DFT results

La<sub>2</sub>Y<sub>3</sub>TaWO<sub>12</sub> (space group C2)
functional: DFT-r2SCAN
net spin moment: 0.00 μB per atom

(10-13)-oriented ScHf<sub>2</sub>N surface (space group P3m1)
functional: DFT-r2SCAN
surface energy σ: 1.80 J/m2

MgZn<sub>2</sub>N<sub>2</sub> (space group P-3m1)
functional: DFT-PBEsol
D<sub>calc</sub>: 5.63 g/cm^3

MgHf<sub>6</sub>N<sub>3</sub>S<sub>6</sub> (space group P-31m)
functional: OFR2
D<sub>calc</sub>: 8.37 g/cm^3
total DOS at the Fermi energy: 0.17 per eV per atom

LiAgMgGaAlS<sub>5</sub> (space group P2<sub>1</sub>)
functional: DFT-HSE06
theoretical minimum direct band gap: 3.67 eV
D<sub>calc</sub>: 3.10 g/cm^3
formation energy with respect to competing phases: 15 meV per atom

Ti<sub>5</sub>ON<sub>3</sub> (space group R-3m)
functional: DFT-r2SCAN
remark: the magnetic order is undecided
net spin moment: 0.09 μB per atom

Rb<sub>4</sub>Hf<sub>2</sub>ZrSn<sub>2</sub>O<sub>12</sub> (space group P-3m1)
functional: DFT-r2SCAN
mean atomic volume: 14.6 Å³/atom

α-gadolinium pyrosilicate
functional: an estimate of Ce³⁺'s light (r2SCAN+U ΔSCF and a learned potential's force constants)
predicted Stokes shift ΔS of the Ce³⁺ activator: 0.33 eV
est. emission FWHM per band (Ce³⁺ doublet, 300 K): 234 meV

double perovskite lanthanum magnesium titanate
functional: r2SCAN+U
D<sub>calc</sub>: 6.05 g/cm^3
formation energy with respect to competing phases: -32 meV per atom

(11-20)-oriented Ta<sub>4</sub>NbRe<sub>5</sub> surface (space group R-3m)
functional: DFT-r2SCAN
surface energy σ: 3.39 J/m2

Sr<sub>5</sub>GdCuMg<sub>5</sub>O<sub>12</sub> (space group P2<sub>1</sub>/m)
functional: DFT-HSE06
theoretical bandgap: 3.00 eV

BaSr<sub>2</sub>Si<sub>3</sub>N<sub>6</sub> (space group P2<sub>1</sub>/c)
functional: r2SCAN+rVV10
K<sub>0</sub>: 111 GPa